Calculated properties

r²SCAN with half a core hole run on amorphous multicomponent oxide with In, Ga and Zn cations in a mole ratio of 2:1:1, O atom (neighbours Ga at 1.95 Å (which has 5 O), Zn at 2.01 Å (4 O), In at 2.14 Å (6 O), Zn at 2.17 Å (6 O)), defect-free, quenched sample 8, 1 eV broadening, energy scale calibrated to ZnO's measured peak (remark: not checked against measurements; a learned potential made the glass) finished: X-ray absorption cross-section σ at O K-edge peak 1 of 3 = 1.34 Mb, X-ray absorption cross-section σ at the 2nd of 3 O K-edge peaks = 0.99 Mb, oxygen K-edge X-ray absorption cross section at peak 3 of 3 = 0.34 Mb
HSE06 on r²SCAN geometries run on amorphous multicomponent oxide with In, Ga and Zn cations in a mole ratio of 2:3:1, O atom (bonded to 2 In, 1 Ga and 1 Zn; 3.59 Å from the defect) (the lower in coupling of 2 such) at an O vacancy holding two H (charge +2; as one H on metal and a hydroxyl; the missing O was bonded to 1 In and 2 Ga; nearest metals Ga at 1.9 Å, In at 2.1 Å, Ga at 2.5 Å, In at 3.1 Å and Ga at 3.5 Å) (remark: such values missed their lab check; a learned potential made the glass) finished: ¹⁷O quadrupole coupling constant (C_Q) = -2.95 MHz
optB88-vdW on rev-vdW-DF2 geometries run on clean rhodium (111) surface, ordered monolayer of the alkyne C10H18 (R-C≡CH → RCC* + ½ H2, R = octyl), 5.36 molecules per nm², 1 per cell (remark: not checked against measurements) finished: monolayer formation energy per molecule from the uncoated substrate and the vapor (negative values favorable) = -2.67 eV
RPBE on rescaled r²SCAN geometries run on ZrSi2 [Cmcm], B bound to the Si vacancy, the lowest of the inequivalent Si sites, B next to 2 Si, including the vacancy's formation, B taken from α-rhombohedral B, removed Si referred to the pure element (remark: not checked against measurements) finished: solution energy E_sol excluding zero-point energy = 0.39 eV
HSE06 run on CaF2 [Fm-3m], N migration by the interstitial mechanism, path: the lowest for long-range travel, charge -1 (remark: not checked against measurements) finished: migration energy barrier = 0.52 eV
HSE06 run on In_Si near the interface of an a-SiO2 layer on a-InGaZnO4 (model #2), 5.7 Å into the amorphous SiO2 from interface 1, at a site bonded to 4 O (remark: one site in one model; involves a charge at which the stack's own anions bond to each other; this method missed its lab check) finished: (+1/0) charge transition level above the VBM of amorphous InGaZnO4 = 0.12 eV, conduction band minimum of amorphous InGaZnO4 minus the (+1/0) charge transition level = 2.50 eV, (+1/0) charge transition level above the VBM of amorphous SiO2 = 1.28 eV, conduction band minimum of amorphous SiO2 minus the (+1/0) charge transition level = 6.19 eV
r²SCAN ΔSCF on r²SCAN+rVV10 geometries run on bare RuAl (110) substrate, C atom (bonded to H and 2 C, and to Al and Ru of the surface; one of 2 alike) of intact adsorbed (benzene)(1,3-cyclohexadiene)ruthenium, coverage 1.00 per nm² (remark: not checked against measurements; partly dissociated, with a bond stretched by over 18%; at best metastable, as a reacted form is lower) finished: core-level C 1s binding-energy shift (relative to C bonded to H, 2 C and Ru in gaseous Ru(C6H6)(chd), a mean over 6 such atoms, after adding the adsorbate-free surface's work function) = -1.06 eV, initial-state part of the C 1s shift (relative to C bonded to H, 2 C and Ru in gaseous Ru(C6H6)(chd), a mean over 6 such atoms, after adding the adsorbate-free surface's work function) = 1.35 eV, final-state (screening) part of the C 1s shift (relative to C bonded to H, 2 C and Ru in gaseous Ru(C6H6)(chd), a mean over 6 such atoms, after adding the adsorbate-free surface's work function) = -2.41 eV
RPBE on r²SCAN geometries run on RuSi [Pm-3m], dissolved Ta, rich limits set by the pure elements or spontaneous vacancies, ignoring other compounds (remark: the same calculation in r2SCAN missed its lab check; this route is in doubt) finished: equilibrium activation energy Q for diffusion via Ru vacancies in the Ru-rich limit, measured from its lowest-energy site = 4.84 eV, activation energy for Ru-vacancy-mediated diffusion at equilibrium under Si-rich conditions, referenced to the most stable site = 3.73 eV
HSE06 run on HfO2 [Pca2_1], defect pair of lanthanum incorporated on the hafnium sublattice and tantalum incorporated on the hafnium sublattice, charge -1, spin 1/2, about C1 symmetry, nucleus: Ta with 7 O at 1.94 to 2.26 Å, part of the defect and with the most spin (remark: transition-metal guests' couplings missed their lab check; the electron may be partly the host's own; the orbital term is left out, and may be large; the isotropic part lacks core polarization; in a test radical the isotropic part was over 25% off the all-electron value) finished: tantalum-181 axial hyperfine constant (A∥ − a)/2 = 75.0 MHz
PBEsol run on pristine Mo(110), band of the antisymmetric C-H stretch of CH3 bonded to C (one mode per cell) at the reacting site before the step Et* → CH2=CH2* + H* (earlier: Et is adsorbed alone), 1.1 nm² cell finished: average interatomic distance in the bonds that stretch = 1.101 Å
HSE06 run on alpha-Al2O3 [R-3c], Si on Al's site next to interstitial H, net spin 1 μB at charge +1 and 0 μB at charge 0, in a metastable form at charge +1 (remark: one charge is never the lowest (negative U)) finished: ΔQ (+1/0) = 1.80 amu^½ Å, largest atom displacement on changing charge state, +1/0 = 0.48 Å
HSE06 on r²SCAN+rVV10 geometries run on neodymium-doped HfO2 in the polar Pca2_1 phase, Nd on 6.25% of cation sites with compensating V_O on 1.56% of O sites, (001) film at -2% biaxial strain, one quasi-random Hf30Nd2O63 cell, lowest unconstrained path found for polarization reversal in 32 formula units (remark: 4f levels left out) finished: calculated band gap (at the transition state) = 5.13 eV
rev-vdW-DF2 run on Si(CH3)2(OC(CH3)(CHC(CH3)(O)))/Cu(111) adsorption system (remark: this method missed its lab check) finished: E_form using CH4, H2O, SiH4 and H2 gases as references = 4.44 eV
r2SCAN run on polar orthorhombic ZrO2 (space group Pca2_1) with 3.12% of the cations replaced by Ba and 6.25% by Ta, stress-free, one quasi-random Zr29Ta2BaO64 cell, uniform polarization reversal through the tetragonal structure (remark: the same calculation in r2SCAN+rVV10 missed its lab check; real films switch at far lower fields) finished: forward intrinsic coercive field (maximum-slope estimate from the switching path) = 12.3 MV/cm, theoretical intrinsic coercivity from the steepest slope of the polarization-reversal path, backward = 6.8 MV/cm
r2SCAN run on cubic BN (F-43m) containing 2.7×10²¹ cm⁻³ substitutional Se on N sites (3.12% site fraction), periodic array of neutral dopants, at the undoped r2SCAN lattice (remark: not checked against measurements) finished: spin–orbit coupling (SOC) contribution to the Fermi level position above the conduction band bottom for rigid-band filling of the pure host to the same electron density = 0.000 eV
r2SCAN run on polar orthorhombic ZrO2 (space group Pca2_1) with 6.25% of the cations replaced by Sc and 3.12% by Mo, stress-free, one quasi-random Zr29Sc2MoO64 cell, uniform polarization reversal through the tetragonal structure (remark: the same calculation in r2SCAN+rVV10 missed its lab check; real films switch at far lower fields) finished: forward intrinsic coercive field (maximum-slope estimate from the switching path) = 8.1 MV/cm, theoretical intrinsic coercivity from the steepest slope of the polarization-reversal path, backward = 8.2 MV/cm